First-principles data

compound & space group & method & average interband dielectric loss factor ε″ over the 800–2500 nm band \\
\hline
Sc$_6$GeAs$_2$Se$_3$ & No. 12 & r2SCAN & 3.4 \\
Pd$_2$Ag$_3$Au$_6$ & No. 12 & r2SCAN & 19 \\
LuCdSn & No. 139 & r2SCAN & 27 \\
TiZnGa$_2$ & No. 123 & r2SCAN & 13 \\